CaF2(111) facet, reaction Ca* + F* + H(Me2amd)(g) → Ca(Me2amd)* + HF(g) (Me2amd = N,N'-dimethylacetamidinate) at a top Ca atom (originally bonded to 7 F), surface area of 1.52 nm² per cell; r2SCAN+rVV10 (remark: not checked against measurements); reaction energy of the ligand's uptake 1.32 eV